Q: What does GGA-PBEsol give for Mg4SeTe3 (Pmm2, No. 25)?
A: The incompressibility is 39 GPa.